[DFT-PBE] CsKIBr (Pmma): formation energy per atom = -1.60 eV/atom
[DFT-r2SCAN] KLiF2 (Pna21): ρ_calc = 2.49 g/cc, E_coh = 4.04 eV/atom